DFT results

low-density non-crystalline InGaZnO₄ (mass density 5.53 g/cm³), O atom (bonded to 2 In and 1 Zn; to 2 In and 2 Zn without the defect; 2.97 Å from the defect) at interstitial H (charge +1; as a hydroxyl; nearest metals Zn at 2.6 Å, In at 2.7 Å, In at 2.8 Å, Ga at 3.2 Å and Ga at 3.2 Å) by LAK on r²SCAN geometries (remark: such values missed their lab check; a learned potential made the glass; includes a lasting rearrangement of the glass) → quadrupole coupling C_Q of ¹⁷O -4.40 MHz